When CaAuGe2 in Cmcm, #63 is calculated with r2SCAN meta-GGA, the reflectivity for light of wavelength 450 nm is 46 %, the reflectivity for light of wavelength 550 nm is 41 %, the reflectivity for light of wavelength 633 nm is 50 % and the reflectivity for light of wavelength 650 nm is 52 %.
When MnPdPt2 in P4/mmm, #123 is calculated with r2SCAN meta-GGA, the reflectivity for light of wavelength 450 nm is 63 %, the reflectivity for light of wavelength 550 nm is 59 %, the reflectivity for light of wavelength 633 nm is 59 % and the reflectivity for light of wavelength 650 nm is 60 %.